[RPBE//r²SCAN+rVV10] α-cristobalite SiO₂(101) slab terminated by 4.9 single Si–OH groups per nm² of surface, etch step (*O)3SiF + HCl(g) + H2O(g) → (*O)2SiClF + *OH + H2O(g) (HCl breaking the Si-O back bond, with H2O as the proton's relay), periodic slab with a lateral area of 1.63 nm² (remark: r2SCAN+rVV10 missed its lab check on barriers; a higher saddle may lie on the way): transition-state energy relative to the adsorbed products = 0.61 eV
[rev-vdW-DF2//r²SCAN+rVV10] H-terminated Si(110) (one H per surface Si atom), etch step (*Si)SiCl3 → *SiCl + SiCl2(g) (SiCl2 leaving; once the site has reacted with 2 HCl), periodic slab with a lateral area of 1.25 nm² (remark: r2SCAN+rVV10 missed its lab check on barriers; a higher saddle may lie on the way; a lower path may exist; may include the relief of strain in an etched pit; other bonds change too): transition-state energy relative to the adsorbed products = 1.58 eV